First-principles data

With HSE12, we obtain for a (110) film of RhFe2Zr3 (roughly 9 Å in thickness, a {110} face of the cubic parent, outermost iron substituted with nickel) a magnetic moment of 0.19 Bohr magnetons per atom.